DFT results

Compound; Case; Theory; Remark; Differential reaction energy per molecule from 3.72 to 4.34 molecules/nm² (negative = favorable) [eV]; Differential reaction energy per molecule from 4.34 to 5.21 molecules/nm² (negative = favorable) [eV]
pristine (110) facet of Nb; ordered monolayer of the thiol C8H18S (R-SH → RS* + ½ H2, R = octyl); rev-vdW-DF2; "not checked against measurements; a small difference, which magnifies errors"; -3.4; -2.1